## wurtzite Al0.75Sc0.25N with In on 4.17% of the cation sites, stress-free, one quasi-random Al34Sc12In2N48 cell
DFT (r2SCAN) results
longitudinal sound speed along c at open circuit: 9.10 km/s

## wurtzite GaN with Li on 12.5% of the cation sites and P on 12.5% of the cation sites, stress-free, one quasi-random Ga36Li6P6N48 cell
DFT (r2SCAN) results
remark: not checked against measurements
longitudinal sound speed along c at open circuit: 7.53 km/s